First-principles data

According to r2SCAN, interstitial tantalum in monoclinic HfO$_2$ (net spin 1 μB at charge +2 and 0 μB at charge +1) (remark: the host also self-traps holes; such energies were too low in their lab check) has a photon energy of vertical emission on hole capture at charge +1, if radiative of 2.58 eV and a vertical photoionization energy for hole emission from charge state +2 of 4.01 eV.